DFT results

According to DFT-LDA, a neutral nitrogen self-interstitial in Y3ScIn2N6 (#47) (24-atom cell, chemical potentials of the pure elements) (remark: doubtful: it includes the strain energy of another functional's geometry) has a defect formation energy of 0.37 eV. According to PET-MAD-S 1.6 (machine-learned potential), a neutral tantalum-site vacancy (13-fold site) in Ta5As4 (#87) (27-atom cell, As-rich growth conditions) has a defect formation energy of 0.88 eV. At the PBE+D3 level, a neutral tin self-interstitial in α-tin(II) oxide (#129) (32-atom cell, O-rich growth conditions) shows a defect formation energy of 5.93 eV. At the PET-OMat-S (machine-learned potential) level, neutral antisite aluminum on the niobium sublattice (11-fold site) in AlNb2 (#194) (36-atom cell, Nb-rich growth conditions) shows a defect formation energy of 0.67 eV. According to DFT-LDA, neutral antisite germanium on the silicon sublattice (site 2 of 5) in Sn4Ge3Si5 (#8) (36-atom cell, chemical potentials of the pure elements) (remark: doubtful: it includes the strain energy of another functional's geometry) has a defect formation energy of -0.17 eV. According to DFT-LDA, a neutral N interstitial in rhombohedral Sb (R-3m) (32-atom cell, from the pure elements) (remark: doubtful: it includes the strain energy of another functional's geometry) has a defect formation energy of 1.64 eV. At the r²SCAN level, a neutral niobium-site vacancy (site 1 of 3) in Nb6AlSiC4 (#187) (48-atom cell, chemical potentials of the pure elements) shows a defect formation energy of 3.70 eV. According to r²SCAN, a neutral V-on-Ir antisite in A15 V3Ir (Pm-3n) (32-atom cell, V-rich) has a defect formation energy of -0.32 eV. At the PBEsol+D3(BJ) level, a neutral lithium interstitial in indium gallium zinc oxide (InGaZnO4) (#160) (28-atom cell, chemical potentials of the pure elements) (remark: doubtful: it includes the strain energy of another functional's geometry) shows a defect formation energy of -0.30 eV. At the GGA-PBEsol level, neutral antisite antimony on the tellurium sublattice (site 1 of 6) in a sheet of Bi3SbTe6 (20-atom cell, chemical potentials of the pure elements) (remark: doubtful: it includes the strain energy of another functional's geometry) shows a defect formation energy of 1.24 eV. At the DFT-LDA level, neutral antisite arsenic on the antimony sublattice (site 2 of 4) in In3Al3As2Sb4 (#156) (48-atom cell, chemical potentials of the pure elements) (remark: doubtful: it includes the strain energy of another functional's geometry) shows a defect formation energy of -0.14 eV. At the MACE-MPA-0 (machine-learned potential) level, a neutral copper-site vacancy in ScCuS2 (#156) (36-atom cell, chemical potentials of the pure elements) shows a defect formation energy of -0.11 eV. At the optB88-vdW level, a neutral nitrogen-site vacancy in wurtzite aluminium nitride (#186) (36-atom cell, Al-rich growth conditions) (remark: doubtful: it includes the strain energy of another functional's geometry) shows a defect formation energy of 3.21 eV. According to GGA-PBE, neutral antisite carbon on the silicon sublattice (site 2 of 2) in 4H-carborundum (32-atom cell, C-rich growth conditions) has a defect formation energy of 3.27 eV. At the r2SCAN+D3(BJ)-ATM level, neutral antisite tin on the silicon sublattice (site 7 of 7) in SnSi7C6Ge2 (#6) (32-atom cell, chemical potentials of the pure elements) (remark: doubtful: it includes the strain energy of another functional's geometry) shows a defect formation energy of 2.33 eV. At the GGA-PBEsol level, a neutral nitrogen-site vacancy in AlBN2 (#115) (32-atom cell, chemical potentials of the pure elements) (remark: doubtful: it includes the strain energy of another functional's geometry) shows a defect formation energy of 4.10 eV. According to DFT-LDA, a neutral niobium-site vacancy in HfNbO4 (#115) (24-atom cell, chemical potentials of the pure elements) (remark: doubtful: it includes the strain energy of another functional's geometry) has a defect formation energy of 3.10 eV. According to GGA-PBEsol, a neutral hydrogen interstitial in nickelous oxide (NiO) (#166) (28-atom cell, O-rich growth conditions) has a defect formation energy of 1.54 eV. According to GGA-PBEsol, a neutral silicon-site vacancy in SnSiGe2 (#115) (32-atom cell, chemical potentials of the pure elements) (remark: doubtful) has a defect formation energy of 2.11 eV. At the PET-MAD-S 1.6 (machine-learned potential) level, neutral antisite aluminum on the indium sublattice in AlIn2GaAs2Sb2 (#25) (32-atom cell, chemical potentials of the pure elements) shows a defect formation energy of -0.24 eV. According to r²SCAN, a neutral oxygen-site vacancy (site 3 of 6) in CaMn2Si4O12 (#5) (38-atom cell, chemical potentials of the pure elements) has a defect formation energy of 5.09 eV. At the r²SCAN level, a neutral vanadium-site vacancy in TiVGe2Si2 (#22) (36-atom cell, chemical potentials of the pure elements) shows a defect formation energy of 2.82 eV. According to GGA-PBEsol, a neutral niobium-site vacancy in δ′-niobium(III) nitride (36-atom cell, N-rich growth conditions) has a defect formation energy of -0.36 eV. At the DFT-LDA level, a neutral nitrogen-site vacancy (site 3 of 8) in SnGeSiN4 (#6) (28-atom cell, chemical potentials of the pure elements) (remark: doubtful: it includes the strain energy of another functional's geometry) shows a defect formation energy of 5.49 eV.